First-principles data

amorphous InGaZnO₄ cooled from the melt at 3 K/ps, O atom (bonded to 2 In and 1 Ga; 2.75 Å from the defect) at an O vacancy holding one H (charge -1; as H on metal; the missing O was bonded to 2 Ga and 1 Zn; nearest metals Ga at 1.6 Å, Zn at 1.7 Å, Ga at 2.1 Å, Ga at 3.1 Å and Zn at 3.5 Å) by DFT (r2SCAN) (remark: not checked against measurements; a learned potential made the glass; it may ionize in a larger cell; metals trap two of the electrons, and in HSE06 such forms are almost never as stable as charge +1; without the cell's charged background, about 0.2 eV higher per unit of positive charge; with the core hole its sign may differ) → O 1s XPS binding energy shift (initial-state approximation) referenced to the mean of all O sites in the defect-free film -0.60 eV, initial-state contribution to the O 1s binding energy shift, referenced to the same atom with no defect present 0.04 eV